Task: estimate the DFT (r2SCAN) result for B on Si's site next to Si on N's site in β-Si3N4 [P63/m] (charge +2, C1 symmetry, local vibrational mode: the highest of 2, mainly a stretch of N-B).
Answer: KE(defect B)/KE(mode) 0.57, normalized kinetic energy distribution (KED) weight in the mode for a neighboring N atom 1.44 Å away from the defect's B 0.29, normalized kinetic energy distribution (KED) weight in the mode for a neighboring N atom 1.47 Å away from the defect's B 0.06 and angle of the mode eigenvector to the crystallographic c axis at the defect's boron atom 71 deg

Q: What does DFT (r2SCAN) give for C on Si's site next to Te on Si's site in diamond cubic Si [Fd-3m] (charge 0, C3v symmetry, local vibrational mode: the only one, 2-fold degenerate)?
A: The KE(defect C)/KE(mode) is 0.81, the squared amplitude of the normalised mass-weighted eigenvector on a Si atom 1.87 Å from the defect C, larger of 2 such values is 0.07, the fraction of the mode's kinetic energy on a Si atom 1.87 Å from the defect's C atom (smaller fraction of 2 such atoms) is 0.07 and the kinetic energy fraction of the mode localized on a Si neighbor at 1.88 Å from the defect C is 0.06.

Task: estimate the DFT (r2SCAN) result for the silicon-tin pair (Si_Hf–Sn_Hf) in monoclinic hafnia [P2_1/c, #14] (charge +1, C1 symmetry, local vibrational mode: the highest of 3, mainly a stretch of O-Si).
Answer: normalized kinetic energy distribution (KED) weight in the mode for a neighboring O atom 1.64 Å away from the defect's Si 0.54, KE(defect Si)/KE(mode) 0.30, proportion of the vibrational mode's kinetic energy carried by an O neighbour 1.66 Å away from the Si of the defect (greater share of 2 such neighbours) 0.04 and proportion of the vibrational mode's kinetic energy carried by an O neighbour 1.66 Å away from the Si of the defect (lesser share of 2 such neighbours) 0.03

Q: What does DFT (r2SCAN) give for interstitial H next to interstitial N in wurtzite GaN [P63mc] (charge +1, C1 symmetry, local vibrational mode: the 2nd highest of 7, a bend or wag of H across its bond to N)?
A: The KE(defect H)/KE(mode) is 0.88, the squared amplitude of the normalized mass-weighted eigenvector on one N atom at a distance of 1.34 Å from the defect N is 0.07, the KE(defect N)/KE(mode) is 0.04 and the angle of the mode eigenvector to the crystallographic c axis at the defect's hydrogen atom is 55 deg.